DFT results

triclinic AlGa₁₄CuO₂₄ (P1, No. 1); DFT-HSE06; computed energy band gap: 2.61 eV
rhombohedral In₂Zn₃Te₆ (R3, No. 146); r2SCAN+rVV10; mass density: 5.71 g/cm^3; signed distance to the hull of all other phases (positive above): 19 meV/atom; energy of cohesion: 2.78 eV/atom
trigonal Co₃Fe₂Si (P3̄m1, No. 164), neutral Co vacancy (V_Co); DFT-r2SCAN; M_tot(with vacancy) − M_tot(pristine): -2.17 μB
trigonal Cu₃CsO₂ (P3̄m1, No. 164); DFT-r2SCAN; net spin moment: 0.00 μB/atom
trigonal Al₇Ag₈HoO₁₆ (P3̄m1, No. 164); r2SCANh; enthalpy of formation: -2.16 eV/atom
triclinic Ga₂₇As₂₆N(001) (P1, No. 1); DFT-r2SCAN (remark: may be polar); surface energy γ: 0.87 J m⁻²
monoclinic Ta₂Hf₂C₃(311̄) (C2/m, No. 12); DFT-r2SCAN (remark: on (31−1), with the saddle 0.41 eV below the gas); kinetic barrier to dissociative adsorption of H₂O gas with the r2SCAN meta-GGA: 0.00 eV
tetragonal HgAg₂SiTe₄(110) (I4̄, No. 82); RPBE (remark: relaxed again to a volume 10% larger than its try's); energy of carbon adsorption with the revised Perdew–Burke–Ernzerhof (RPBE) functional: 4.64 eV
hexagonal AlInO₃ (P6₃/mmc, No. 194); DFT-HSE06; ion-clamped dielectric constant: 3.49; wavenumber of the lowest optical phonon at the Γ point: 97 cm⁻¹; highest zone-centre phonon wavenumber with the longitudinal-optical (LO) correction: 790 cm⁻¹
Hf3Sn (I4/mmm); r2SCAN+rVV10; enthalpy of formation: -0.30 eV/atom
tetragonal In₇Pt₂Zr(116) (I4/mmm, No. 139); DFT-r2SCAN; vacuum work function: 4.32 eV
orthorhombic AlHg₂CuTe₄ (Pmn2₁, No. 31); DFT-r2SCAN; bulk modulus B_0: 46 GPa